Calculated properties

| Compound | Symmetry | Theory | Formation energy per atom [eV per atom] |
|---|---|---|---|
| orthorhombic TiIn2O3 | Pnma | r2SCAN+U | -2.1 |